[r2SCAN+U] Cu2BiF8 (I222, no. 23): plasma frequency = 0.68 eV, rms Fermi velocity = 1.41 ×10⁵ m/s, resistivity times mean free path = 190 ×10⁻¹⁶ Ω m², lowest plasma frequency = 0.62 eV, highest plasma frequency = 0.77 eV, resistivity times mean free path along best axis = 132 ×10⁻¹⁶ Ω m²
[r²SCAN] WFe2Ni9 (P4/mmm): volume = 11 Å³/atom
[r2SCAN+rVV10] Ag2Cs3I2Br3 (I4/mmm, no. 139): distance to the next valence band = 0.00 eV
[r2SCAN shifted to the HSE06 gap] V2PdO6 (C2/c, no. 15): refractive index at 589 nm (perpendicular to the ab plane) = 2.26, refractive index at 589 nm (along b) = 2.67, refractive index at 589 nm (along a) = 2.80
[r²SCAN] BaBiBS4 (P21/m): hole mass (along b) = 0.75 m_e, hole mass (at 3° from [101]) = 2.1 m_e, hole mass (at 14° from [10−1]) = 3.6 m_e
[r²SCAN] Fe2HfP2 (P-3m1, no. 164): reflectance (450 nm) = 42 %, reflectance (550 nm) = 44 %, reflectance (633 nm) = 49 %, reflectance (650 nm) = 50 %
[r²SCAN] PtNa3F7 (Cm, no. 8): energy of formation = -2.4 eV/atom
[HSE] Ti4CaS8 (R-3m, no. 166): theoretical band gap = 0.0 eV